First-principles data

La2ZnO4 (Pnma) by r2SCAN -> high-frequency dielectric constant ε$_∞$ (r2SCAN) 3.90